an O vacancy near the interface of SiO2 on Si3N4 (model 2), 1.3 Å into the amorphous SiO2 from interface 1, at a site bonded to 2 Si / HSE06 (remark: one site in one model; includes a wider rearrangement of the stack; this method missed its lab check; includes rebonding) / vertical defect level above the valence band edge of amorphous Si3N4, charge state -1 to 0: 0.88 eV / reorganization energy in the final charge state, q = -1 → 0: 2.42 eV / 1D configuration coordinate offset ΔQ, charge states 0/-1: 11.6 amu^½ Å